Computed values

According to DFT (r2SCAN), the Shockley partial of 90° character in aluminum arsenide in F-43m (Burgers vector 1/6⟨112⟩, line along ⟨110⟩, glide plane (111), core structure: glide set, with the double-period reconstruction, dipole array with cores 20 Å apart) (remark: not checked against measurements) has a shortest Al-As bond (at the As core) of 2.39 Å, a longest Al-As bond (at the As core) of 2.56 Å and a As-As bond length (at the As core) of 2.51 Å.